| crystal | space group | theory | formation energy from the elements [eV/atom] |
|---|---|---|---|
| Ba₃SnO (barium tin oxide) | Imma | GGA-PBE | -1.4 |